First-principles data

Compound & Symmetry & Theory & Result \\
\hline
Zr2WTi3 & R-3m & PET-OMat-S (machine-learned potential) & shear modulus (Hill average) 24.79 GPa; Young's modulus (Hill average) 69.23 GPa; elastic constant C11 146.8 GPa; elastic constant C12 97.18 GPa; elastic constant C13 84.30 GPa; elastic constant C33 181.0 GPa \\
tetragonal CuNiHf & #107 & MACE-MPA-0 (machine-learned potential) & shear modulus (Hill average) 69.24 GPa; Young's modulus (Hill average) 179.0 GPa; elastic constant C11 191.7 GPa; elastic constant C12 117.6 GPa; elastic constant C13 99.32 GPa; elastic constant C33 294.1 GPa \\
PbAl2ZrO6 & P-3m1 & MACE-MPA-0 (machine-learned potential) & shear modulus (Hill average) 49.82 GPa; Young's modulus (Hill average) 133.1 GPa; elastic constant C11 159.3 GPa; elastic constant C12 97.83 GPa; elastic constant C13 123.1 GPa; elastic constant C33 266.3 GPa \\
orthorhombic ordered Sn0.25Ge0.375Si0.375 & #35 & PET-MAD-S 1.6 (machine-learned potential) & shear modulus (Hill average) 36.74 GPa; Young's modulus (Hill average) 92.63 GPa; Poisson's ratio (Hill average) 0.261; Vickers hardness (empirical estimate) 5.548 GPa; longitudinal speed of sound in a polycrystal 4.990 km/s; transverse speed of sound in a polycrystal 2.840 km/s \\
trigonal Zn4Cd2Se3Te3 & #156 & PET-OMAD-S (machine-learned potential) & shear modulus (Hill average) 18.07 GPa; Young's modulus (Hill average) 48.41 GPa; elastic constant C11 77.93 GPa; elastic constant C12 35.53 GPa; elastic constant C13 33.18 GPa; elastic constant C33 92.82 GPa \\
monoclinic KRbCs2Cl3F & #6 & PBEsol & shear modulus (Hill average) 5.16 GPa; Young's modulus (Hill average) 13.20 GPa; highest zone-centre vibration of the computed cell 172.8 cm⁻¹; energy of mixing from Cs2RbKF4 and Cs2RbKCl4 in the P2/m structure 35.40 meV/atom; Poisson's ratio (Hill average) 0.279; longitudinal speed of sound in a polycrystal 2.329 km/s \\
PdPt2In3 & P-3m1 & PET-OMAD-S (machine-learned potential) & shear modulus (Hill average) 26.48 GPa; Young's modulus (Hill average) 74.57 GPa; highest zone-centre vibration of the computed cell 156.8 cm⁻¹; energy of mixing from PdIn and PtIn in the Pm-3m structure -14.56 meV/atom; Poisson's ratio (Hill average) 0.408; longitudinal speed of sound in a polycrystal 3.566 km/s \\
CsRbCdZrO4 & I-4 & LDA & shear modulus (Hill average) 8.89 GPa; Young's modulus (Hill average) 24.99 GPa; elastic constant C11 88.25 GPa; elastic constant C12 41.05 GPa; elastic constant C13 47.75 GPa; elastic constant C33 40.05 GPa \\